Computed values

formula	symmetry	method	result	measured
NbB2	P-3m1	r2SCAN	ρ 6.38 g/cm^3; E_hull (compound itself excluded from the hull) 250 meV/atom; cohesive energy of the solid 6.78 eV atom⁻¹; DOS at the Fermi level 0.32 per eV per atom	NbB2 (P6/mmm): cohesive energy 480.3 kcal/mol (derived from the formation enthalpy); NbB2 (ε, hexagonal, P6/mmm): density 7 g/cm³ (theoretical density from lattice)
Lu3CuSiSe7	P63	r2SCAN	ρ 7.22 g/cm^3; E_hull (compound itself excluded from the hull) 55 meV/atom; cohesive energy of the solid 4.68 eV atom⁻¹	-